DFT (r2SCAN) predicts that an O atom (bonded to 3 In and 1 Ga; 2.86 Å from the defect) at interstitial H (charge +1; as a hydroxyl; nearest metals Ga at 2.5 Å, Zn at 2.5 Å, Zn at 2.7 Å, Ga at 2.8 Å and Ga at 3.0 Å) in amorphous-phase InGaZnO4 (remark: such values missed their lab check; a learned potential made the glass; includes a lasting rearrangement of the glass) has an oxygen-17 quadrupolar coupling C_Q of 1.62 MHz and a η (EFG) of 0.39.